Simulation summary

crystal; symmetry; system; functional; remark; result
OH- and NH-terminated β-Si3N4(0001) (6.0 OH/nm², 6.0 NH/nm²); -; reaction O-H* + Hf(OiPr)4 → O-Hf(OiPr)3* + iPrOH (Hf(OiPr)4 = tetraisopropoxohafnium), simulation cell cross-section 1.50 nm²; r2SCAN+rVV10; "not checked against measurements; the slab has a lower form"; "reaction energy to the adsorbed products, relative to the separated reactants -1.75 eV; energy of the separated products relative to the separated reactants -0.80 eV; energy required to desorb the gaseous product 0.95 eV"
the gas-phase dissociative electron attachment e⁻ + Al(NH2)3 → Al(NH2)2⁻ + NH2; -; -; r2SCAN-D4//ωB97X-D3(BJ); not checked against measurements; thermochemical reaction threshold ΔE(0 K) 3.45 eV
bare Cu(111); -; "reaction Ru(EtCp)2 → Ru(EtCp)* + EtCp* (Ru(EtCp)2 = bis(ethylcyclopentadienyl)ruthenium) at a full inhibitor layer of trichloro(propyl)silane (bound by Si(nPr)Cl3 → SiC3H7Cl2* + Cl*; 2.0 per nm²), less one molecule per cell,, 1.48 nm² cell, gas at 10 Pa"; transition-state theory on rev-vdW-DF2//r2SCAN+rVV10; "not checked against measurements; an unconfirmed saddle; the inhibitors move aside, over an unknown barrier; the product can fall back, so it assumes a further step that takes 1 s; with estimated vibrations"; "log10(r_net / s⁻¹) per site at 150 °C, competing reactions neglected -10.8; log10(r_net / s⁻¹) per site at 250 °C, competing reactions neglected -11.2; log10(r_net / s⁻¹) per site at 350 °C, competing reactions neglected -11.4"
beta-Ga2O3; C2/m; interstitial N, in the growth that favours it most, with chemical potentials relative to the elements of -1.03 eV for N; r2SCAN with HSE06 band edges; "a lower state may be missing; an unsure finite-size correction; not checked against measurements"; formation energy at the VBM for charge state +3 0.37 eV